Simulation summary

Q: What does r2SCAN give for Ti2MnFe [P4/mmm] (under +1.5% of biaxial strain in the (001) plane) (remark: doubtful)?
A: The D(E) averaged from about 0.4 eV below to about 0.4 eV above EF is 0.714 states/eV per atom, the spin polarisation in the vicinity of the Fermi level is -51.39 % and the maximum local spin moment is 1.621 Bohr magnetons.

Task: estimate the LDA result for Ru5Si3 [Pbam].
Answer: D(E) averaged from about 0.4 eV below to about 0.4 eV above EF 0.711 states/eV per atom

Task: estimate the PBEsol result for nitrogen-site carbon in WRuN [P4/nmm] (25% C-doped).
Answer: D(E) averaged from about 0.4 eV below to about 0.4 eV above EF 0.633 states/eV per atom

Task: estimate the PBE+D3(BJ) result for VTaSe4 [P-6m2].
Answer: D(E) averaged from about 0.4 eV below to about 0.4 eV above EF 0.533 states/eV per atom, spin polarisation in the vicinity of the Fermi level -12.15 % and maximum local spin moment 0.924 Bohr magnetons

Task: estimate the PBE result for aluminum-site silicon (site 1 of 2) in D022 VAl3 (substituted fraction x = 1/27).
Answer: D(E) averaged from about 0.4 eV below to about 0.4 eV above EF 0.319 states/eV per atom

Q: What does revPBE give for Hf substituting for Zr (site 2 of 2) in Zr2VCoH6 [Amm2] (1 in 6)?
A: The D(E) averaged from about 0.4 eV below to about 0.4 eV above EF is 0.414 states/eV per atom, the spin polarisation in the vicinity of the Fermi level is -13.70 %, the net magnetic moment of the simulation cell (spin only) is 3.95 Bohr magnetons and the maximum local spin moment is 1.069 Bohr magnetons.

Q: What does AM05 give for a neutral Y vacancy in YGa3 [P63/mmc] (24-atom cell)?
A: The D(E) averaged from about 0.4 eV below to about 0.4 eV above EF is 0.389 states/eV per atom.

Task: estimate the PBEsol result for ZrTiSi4 [Amm2].
Answer: D(E) averaged from about 0.4 eV below to about 0.4 eV above EF 0.278 states/eV per atom

Q: What does RPBE give for a freestanding sheet of TiCl3?
A: The D(E) averaged from about 0.4 eV below to about 0.4 eV above EF is 0.687 states/eV per atom, the spin polarisation in the vicinity of the Fermi level is 99.35 % and the maximum local spin moment is 1.083 Bohr magnetons.

Q: What does PBEsol give for InSb2Ga6Al3P12 [C2]?
A: The D(E) averaged from about 0.4 eV below to about 0.4 eV above EF is 0.155 states/eV per atom.

Q: What does PBEsol give for tantalum-site tungsten in ordered Ta0.5Nb0.5P [Pmm2] (substituted fraction x = 1/8)?
A: The D(E) averaged from about 0.4 eV below to about 0.4 eV above EF is 0.207 states/eV per atom.

Task: estimate the LDA result for Bi substituting for Se (site 1 of 4) in TaMoSe4 [P-3m1] (12.5% Bi) (remark: doubtful: the average over energy may be far from the value at the Fermi level itself, and can even change the other way).
Answer: D(E) averaged from about 0.4 eV below to about 0.4 eV above EF 0.296 states/eV per atom

Q: What does PBEsol give for MnPtGa [P63/mmc]?
A: The D(E) averaged from about 0.4 eV below to about 0.4 eV above EF is 0.557 states/eV per atom, the spin polarisation in the vicinity of the Fermi level is -29.46 % and the maximum local spin moment is 3.282 Bohr magnetons.

Task: estimate the LDA result for PtNiSi2 [Pmn2_1].
Answer: D(E) averaged from about 0.4 eV below to about 0.4 eV above EF 0.274 states/eV per atom

Q: What does r2SCAN give for silicon-site cobalt (site 1 of 8) in Ge2Si4C [Cm] (substituted fraction x = 1/16)?
A: The D(E) averaged from about 0.4 eV below to about 0.4 eV above EF is 0.128 states/eV per atom.

Task: estimate the PBE+D3(BJ) result for a neutral selenium antisite on the sulfur site (site 2 of 3) in ordered ZrS1.5Se0.5 [P3m1] (simulation box of 24 atoms).
Answer: D(E) averaged from about 0.4 eV below to about 0.4 eV above EF 0.218 states/eV per atom

Task: estimate the r2SCAN result for ordered Hf0.5Zr0.5Mo2 [F-43m].
Answer: D(E) averaged from about 0.4 eV below to about 0.4 eV above EF 0.546 states/eV per atom

Task: estimate the rev-vdW-DF2 result for Nb substituting for Hf in Hf4Co7Ge6 [Im-3m] (25% Nb).
Answer: D(E) averaged from about 0.4 eV below to about 0.4 eV above EF 0.634 states/eV per atom, spin polarisation in the vicinity of the Fermi level 4.53 %, net magnetic moment of the simulation cell (spin only) 0.744 Bohr magnetons and maximum local spin moment 0.151 Bohr magnetons

Q: What does r2SCAN give for silicon-site gallium (site 1 of 2) in hR6-CaSi2 (substituted fraction x = 1/16)?
A: The D(E) averaged from about 0.4 eV below to about 0.4 eV above EF is 0.133 states/eV per atom.

Task: estimate the PBEsol result for a neutral carbon monovacancy (site 1 of 5) in TaSi4C5 [P3m1] (simulation box of 40 atoms).
Answer: D(E) averaged from about 0.4 eV below to about 0.4 eV above EF 0.180 states/eV per atom

Task: estimate the PBE result for a neutral C vacancy (site 2 of 3) in HfTi5C3N3 [Pm] (24-atom cell).
Answer: D(E) averaged from about 0.4 eV below to about 0.4 eV above EF 0.349 states/eV per atom

Q: What does rSCAN give for LiCo3Fe3Si2Ge2 [R3m]?
A: The D(E) averaged from about 0.4 eV below to about 0.4 eV above EF is 0.602 states/eV per atom, the spin polarisation in the vicinity of the Fermi level is -38.61 % and the maximum local spin moment is 2.399 Bohr magnetons.

Task: estimate the r2SCAN result for Mg4GaBi [R-3m].
Answer: D(E) averaged from about 0.4 eV below to about 0.4 eV above EF 0.132 states/eV per atom

Q: What does PBE give for A15 Ta3Sn (remark: doubtful)?
A: The D(E) averaged from about 0.4 eV below to about 0.4 eV above EF is 0.926 states/eV per atom.